PET-MAD-S 1.6 (machine-learned potential) predicts that In2Al2N3As (space group Pm) has an energy of formation of -0.36 eV per atom.

PBEsol gives Ge3 O1 Se5 (space group P1) an energy of formation of -0.36 eV per atom.

rVV10 predicts that S2 Se1 Sn2 Te1 (space group P3m1) has an energy of formation of -0.29 eV per atom.

LDA gives MgPb3SnSe5 (space group R3m) an energy of formation of -0.61 eV per atom.

HSE06 gives Co2 P2 Rb1 (space group I4/mmm) an energy of formation of -0.36 eV per atom.

r²SCAN predicts that Au1 La2 Si1 (space group Pmmm) has an energy of formation of -0.73 eV per atom.

PBEsol predicts that Rh2ZnSi2 (space group P4/mbm) has an energy of formation of -0.51 eV per atom.

PET-MAD-S 1.6 (machine-learned potential) gives Ga6P3As2Sb (space group Pmm2) an energy of formation of -0.41 eV per atom.

LDA predicts that Be2 Br6 Cs1 K1 (space group Cm) (remark: doubtful: it relaxed to a cell whose proportions differ from the given one's by over 8%) has an energy of formation of -1.63 eV per atom.

optB88-vdW predicts that Al1 Ga1 S4 Sr1 (space group P4/nbm) has an energy of formation of -1.57 eV per atom.

r²SCAN gives Zr3HfZn4 (space group P4/mmm) an energy of formation of -0.30 eV per atom.

r2SCAN+rVV10 gives Cu1 Ga4 In1 Te8 (space group P-42m) an energy of formation of -0.36 eV per atom.

SCAN gives C1 Ru1 V1 W1 (space group P-6m2) an energy of formation of -0.22 eV per atom.

RPA@r2SCAN gives Ca1 Se2 Sn1 (space group R-3m) (remark: doubtful: it includes the strain energy of another functional's geometry) an energy of formation of -1.29 eV per atom.

MACE-MPA-0+D3(BJ) (machine-learned potential) gives Bi1 O4 P4 Sb3 (space group P1) an energy of formation of -0.82 eV per atom.

MACE-MPA-0 (machine-learned potential) predicts that Zn2ScPd2 (space group C2/m) has an energy of formation of -0.63 eV per atom.

PET-OMat-S (machine-learned potential) gives Hf1 Mg1 Pd1 Zr1 (space group P4mm) an energy of formation of -0.40 eV per atom.

BEEF-vdW gives C3 Nb1 Ti1 W1 (space group Cm) (remark: doubtful: it includes the strain energy of another functional's geometry) an energy of formation of -0.16 eV per atom.

LDA gives NaLiSnO3 (space group C2) an energy of formation of -1.95 eV per atom.

PBEsol gives As2 Lu6 P1 Sb3 (space group C2/m) an energy of formation of -1.24 eV per atom.

r²SCAN gives Mo1 V1 W2 (space group F-43m) an energy of formation of -0.10 eV per atom.

PBEsol gives Ag2CdSiSSe3 (space group Cm) an energy of formation of -0.35 eV per atom.

r2SCAN+SOC gives Ag1 Au1 Hf8 Ir2 (space group I4/mmm) (remark: doubtful: it includes the strain energy of another functional's geometry) an energy of formation of -0.50 eV per atom.

r²SCAN predicts that F2 Pb1 (space group P4₂/mnm) has an energy of formation of -2.49 eV per atom. Experiment gives F2 Pb1 (phase not stated) a formation enthalpy of -664 kJ/mol (298 K).